DFT results

| compound | space group | method | result |
|---|---|---|---|
| VTi2AlO6 | P1, #1 | r2SCAN+U | per-axis rms displacement of Al atoms from equilibrium at 0 K 0.043 Å; per-axis rms displacement of Ti atoms from equilibrium at 0 K 0.039 Å; per-axis rms displacement of V atoms from equilibrium at 0 K 0.038 Å; per-axis rms displacement of O atoms from equilibrium at 0 K 0.052 Å |
| Ta6Ca4O19 | I23, #197 | r2SCAN | per-axis rms displacement of Ca atoms from equilibrium at 0 K 0.056 Å; per-axis rms displacement of Ta atoms from equilibrium at 0 K 0.032 Å; per-axis rms displacement of O atoms from equilibrium at 0 K 0.057 Å |
| AgAlSnTe4 | I-4 | r2SCAN+rVV10 | per-axis rms displacement of Ag atoms from equilibrium at 0 K 0.052 Å; per-axis rms displacement of Al atoms from equilibrium at 0 K 0.057 Å; per-axis rms displacement of Sn atoms from equilibrium at 0 K 0.041 Å; per-axis rms displacement of Te atoms from equilibrium at 0 K 0.043 Å |
| β-boron trioxide | Cmc2_1, #36 | r2SCAN | per-axis rms displacement of B atoms from equilibrium at 0 K 0.048 Å; per-axis rms displacement of O atoms from equilibrium at 0 K 0.047 Å |
| Al3CuSe5 | P1, #1 | r2SCAN | per-axis rms displacement of Cu atoms from equilibrium at 0 K 0.055 Å; per-axis rms displacement of Al atoms from equilibrium at 0 K 0.053 Å; per-axis rms displacement of Se atoms from equilibrium at 0 K 0.043 Å |
| SnCaBaSb2 | Cmc2_1, #36 | r2SCAN+rVV10 | per-axis rms displacement of Ba atoms from equilibrium at 0 K 0.043 Å; per-axis rms displacement of Ca atoms from equilibrium at 0 K 0.062 Å; per-axis rms displacement of Sn atoms from equilibrium at 0 K 0.046 Å; per-axis rms displacement of Sb atoms from equilibrium at 0 K 0.045 Å |
| AgAsO2 | C2, #5 | r2SCAN | per-axis rms displacement of Ag atoms from equilibrium at 0 K 0.049 Å; per-axis rms displacement of As atoms from equilibrium at 0 K 0.041 Å; per-axis rms displacement of O atoms from equilibrium at 0 K 0.064 Å |
| MnAsO4·H2O | C2/c, #15 | r2SCAN+U | per-axis rms displacement of Mn atoms from equilibrium at 0 K 0.040 Å; per-axis rms displacement of H atoms from equilibrium at 0 K 0.131 Å; per-axis rms displacement of As atoms from equilibrium at 0 K 0.035 Å; per-axis rms displacement of O atoms from equilibrium at 0 K 0.061 Å |
| ZnCdTe2 | Cm, #8 | r2SCAN+rVV10 | per-axis rms displacement of Cd atoms from equilibrium at 0 K 0.048 Å; per-axis rms displacement of Zn atoms from equilibrium at 0 K 0.052 Å; per-axis rms displacement of Te atoms from equilibrium at 0 K 0.041 Å |
| Pb3Zn3WO14P2 | P321, #150 | r2SCAN | per-axis rms displacement of Pb atoms from equilibrium at 0 K 0.039 Å; per-axis rms displacement of Zn atoms from equilibrium at 0 K 0.043 Å; per-axis rms displacement of W atoms from equilibrium at 0 K 0.031 Å; per-axis rms displacement of P atoms from equilibrium at 0 K 0.043 Å; per-axis rms displacement of O atoms from equilibrium at 0 K 0.064 Å |
| CdAg2SiTeSe3 | Cm, #8 | r2SCAN+rVV10 | per-axis rms displacement of Ag atoms from equilibrium at 0 K 0.059 Å; per-axis rms displacement of Cd atoms from equilibrium at 0 K 0.051 Å; per-axis rms displacement of Si atoms from equilibrium at 0 K 0.051 Å; per-axis rms displacement of Te atoms from equilibrium at 0 K 0.045 Å; per-axis rms displacement of Se atoms from equilibrium at 0 K 0.048 Å |
| Cs2Sr2C3O9 | I2_13, #199 | r2SCAN | per-axis rms displacement of Cs atoms from equilibrium at 0 K 0.046 Å; per-axis rms displacement of Sr atoms from equilibrium at 0 K 0.045 Å; per-axis rms displacement of C atoms from equilibrium at 0 K 0.057 Å; per-axis rms displacement of O atoms from equilibrium at 0 K 0.076 Å |
| LiTaTeO6 | R3 | r2SCAN | per-axis rms displacement of Li atoms from equilibrium at 0 K 0.088 Å; per-axis rms displacement of Ta atoms from equilibrium at 0 K 0.026 Å; per-axis rms displacement of Te atoms from equilibrium at 0 K 0.026 Å; per-axis rms displacement of O atoms from equilibrium at 0 K 0.054 Å |
| AlIn2AsSe3 | Cm, #8 | r2SCAN+rVV10 | per-axis rms displacement of In atoms from equilibrium at 0 K 0.043 Å; per-axis rms displacement of Al atoms from equilibrium at 0 K 0.053 Å; per-axis rms displacement of As atoms from equilibrium at 0 K 0.043 Å; per-axis rms displacement of Se atoms from equilibrium at 0 K 0.047 Å |
| Ag2HgSnSeS3 | Cm | r2SCAN+rVV10 | per-axis rms displacement of Ag atoms from equilibrium at 0 K 0.063 Å; per-axis rms displacement of Hg atoms from equilibrium at 0 K 0.050 Å; per-axis rms displacement of Sn atoms from equilibrium at 0 K 0.041 Å; per-axis rms displacement of Se atoms from equilibrium at 0 K 0.051 Å; per-axis rms displacement of S atoms from equilibrium at 0 K 0.057 Å |
| BiInO3 | R3c | r2SCAN | per-axis rms displacement of Bi atoms from equilibrium at 0 K 0.032 Å; per-axis rms displacement of In atoms from equilibrium at 0 K 0.033 Å; per-axis rms displacement of O atoms from equilibrium at 0 K 0.059 Å |
| Zr(PO4)F | C2/c | r2SCAN | per-axis rms displacement of Zr atoms from equilibrium at 0 K 0.036 Å; per-axis rms displacement of P atoms from equilibrium at 0 K 0.041 Å; per-axis rms displacement of O atoms from equilibrium at 0 K 0.062 Å; per-axis rms displacement of F atoms from equilibrium at 0 K 0.064 Å |
| InHgCuTe3 | Cm, #8 | r2SCAN+rVV10 | per-axis rms displacement of Cu atoms from equilibrium at 0 K 0.054 Å; per-axis rms displacement of Hg atoms from equilibrium at 0 K 0.046 Å; per-axis rms displacement of In atoms from equilibrium at 0 K 0.044 Å; per-axis rms displacement of Te atoms from equilibrium at 0 K 0.041 Å |
| Sr2MnGaTe5 | Cmc21 | r2SCAN+rVV10 | per-axis rms displacement of Sr atoms from equilibrium at 0 K 0.049 Å; per-axis rms displacement of Mn atoms from equilibrium at 0 K 0.053 Å; per-axis rms displacement of Ga atoms from equilibrium at 0 K 0.046 Å; per-axis rms displacement of Te atoms from equilibrium at 0 K 0.043 Å |
| CHN5O3 | Cc, #9 | r2SCAN+rVV10 | per-axis rms displacement of C atoms from equilibrium at 0 K 0.061 Å; per-axis rms displacement of H atoms from equilibrium at 0 K 0.131 Å; per-axis rms displacement of N atoms from equilibrium at 0 K 0.063 Å; per-axis rms displacement of O atoms from equilibrium at 0 K 0.075 Å |
| Mn4P6N12S | I-43m, #217 | r2SCAN | per-axis rms displacement of Mn atoms from equilibrium at 0 K 0.044 Å; per-axis rms displacement of P atoms from equilibrium at 0 K 0.037 Å; per-axis rms displacement of N atoms from equilibrium at 0 K 0.051 Å; per-axis rms displacement of S atoms from equilibrium at 0 K 0.050 Å |
| Si5H8Cl4 | I-4 | r2SCAN+rVV10 | per-axis rms displacement of Si atoms from equilibrium at 0 K 0.063 Å; per-axis rms displacement of H atoms from equilibrium at 0 K 0.157 Å; per-axis rms displacement of Cl atoms from equilibrium at 0 K 0.070 Å |
| WOF3 | P2_12_12_1, #19 | r2SCAN+U | per-axis rms displacement of W atoms from equilibrium at 0 K 0.030 Å; per-axis rms displacement of O atoms from equilibrium at 0 K 0.058 Å; per-axis rms displacement of F atoms from equilibrium at 0 K 0.065 Å |
| SnMnO4 | I-4m2, #119 | r2SCAN+U | per-axis rms displacement of Mn atoms from equilibrium at 0 K 0.036 Å; per-axis rms displacement of Sn atoms from equilibrium at 0 K 0.030 Å; per-axis rms displacement of O atoms from equilibrium at 0 K 0.057 Å |